First-principles data

At the LAK on r²SCAN geometries level, an O atom (bonded to 1 In and 2 Ga at 1.87 to 2.15 Å) in a-InGaZnO4 (cooling rate 270 K/ps) (quenched sample no. 8, free of defects) (remark: such values missed their lab check; a learned potential made the glass) shows a quadrupole coupling C_Q of ¹⁷O of 5.33 MHz.